Computed values

HSE06 run on Cu2O in Pn-3m, -3% uniaxial strain along [111] finished: calculated smallest valence-to-conduction band gap at the same k-point = 2.042 eV [experimental value: unstrained Cu2O (cuprite, Pn-3m): band gap 2.06 eV]
GW (G0W0@LDA) run on 1T-HfS2 in P-3m1 finished: calculated smallest valence-to-conduction band gap at the same k-point = 2.845 eV
HSE06@PBE run on Zn5Pb2MgTe8 in P3m1 finished: calculated smallest valence-to-conduction band gap at the same k-point = 1.788 eV
GW (G0W0@PBE) run on 3C-GaP finished: calculated smallest valence-to-conduction band gap at the same k-point = 2.436 eV [experimental value: smallest direct gap 2.74 eV (approximate)]
PBE0@PBE run on Os2Si3 in Pbcn, +1.5% biaxial strain in the (001) plane finished: calculated smallest valence-to-conduction band gap at the same k-point = 2.499 eV [experimental value: unstrained Os2Si3 (Ru2Si3 type, orthorhombic, Pbcn): band gap 2.3 eV (300 K, direct)]
PBE0 run on CuPt-ordered InGaP2 in R3m finished: calculated smallest valence-to-conduction band gap at the same k-point = 2.205 eV [experimental value: band gap 1.85 eV (CuPt-ordered, 298 K, ordered alloy, smallest gap observed)]
r2SCAN run on Pb3Hf2ZrO9 in P4/mmm finished: calculated smallest valence-to-conduction band gap at the same k-point = 2.920 eV
LDA run on GeTiO4 in Cmmm, on the lattice of GeSiO4 finished: calculated smallest valence-to-conduction band gap at the same k-point = 1.369 eV
HSE06 run on InAlSb2 in P3m1, on the lattice of GaAlSb2 finished: calculated smallest valence-to-conduction band gap at the same k-point = 1.328 eV
HSE06@PBE run on CaTlBr3 in Pm-3m finished: calculated smallest valence-to-conduction band gap at the same k-point = 4.730 eV
LDA run on Mo2SSe3 in Imm2, +1% biaxial strain in the (010) plane finished: calculated smallest valence-to-conduction band gap at the same k-point = 1.076 eV
GW (G0W0@PBE) run on A-type Y2O3 in P-3m1 finished: calculated smallest valence-to-conduction band gap at the same k-point = 6.018 eV [experimental value: Y2O3 (Ia-3): band gap 5.7 eV]
revPBE+D3 run on Zn2CdTe3 in C2221, +0.75% biaxial strain in the (100) plane finished: calculated smallest valence-to-conduction band gap at the same k-point = 1.160 eV
GW (G0W0@PBEsol) run on anatase TiO2 in I41/amd finished: calculated smallest valence-to-conduction band gap at the same k-point = 4.077 eV [experimental value: smallest direct gap 3.5 eV (anatase)]
r2SCAN0 run on ZrHfGe2O8 in P2, on the lattice of HfZrTi2O8 finished: calculated smallest valence-to-conduction band gap at the same k-point = 5.973 eV
mBJ run on GeSi5N8 in Pm, +2.4% uniaxial strain along [001] finished: calculated smallest valence-to-conduction band gap at the same k-point = 5.293 eV